Compound  Space group  System  Method  Remark  Result
hexagonal La₅ZnPb₃  P6₃/mcm  -  GGA-PBEsol  -  calculated E_gap 0.00 eV
Cd2STe  Pmc21  -  Stillinger-Weber (force field)  -  compression modulus 49 GPa
rhombohedral InGaAl₅P₇  R3m  -  LDA  doubtful: it includes the strain energy of another functional's geometry  formation enthalpy -0.53 eV atom⁻¹
tetragonal CrFe₅Al₂  I4/mmm  -  WC  -  DOS within ~0.2 eV of EF 0.885 states/eV per atom; spin polarization near the Fermi level 42.09 %; maximum local spin moment 2.236 μB
monoclinic Li₃AgH₄Se₄  P2  -  PET-OMAD-S (machine-learned potential)  doubtful: it relaxed to a cell whose proportions differ from the given one's by over 8%  Voigt–Reuss–Hill shear modulus 6.02 GPa; Hill-averaged Young's modulus 16.32 GPa; polycrystalline Poisson's ratio ν (Hill average) 0.356; longitudinal sound velocity vl (polycrystalline) 2.767 km/s; speed of sound (shear waves, polycrystal) 1.309 km/s; Debye temperature from elastic constants 168.3 K
B2 HfRu  Pm-3m  -1.5% uniaxial strain along [111]  GGA-PBEsol  -  DOS within ~0.2 eV of EF 0.231 states/eV per atom; average Fermi velocity 7.230 10⁵ m/s; strain energy Es 2.842 meV atom⁻¹; σ (uniaxial, tension positive) -3.661 GPa
tetragonal AgAl₃P₂Se₂  P-4m2  keeping the AgAl₃As₂Se₂ lattice  r2SCAN+D4  doubtful  hole effective mass mh* harmonically averaged over directions 0.587 m_e
Ti2RuNi2Al5  P4/mmm  -  HSE  -  DOS within ~0.2 eV of EF 0.401 states/eV per atom